At the DFT (LDA) level, tetragonal Zr₂W₃TiC₆ (space group P4mm) shows an electronic density of states near the Fermi level (within about 0.4 eV) of 0.388 states/eV per atom.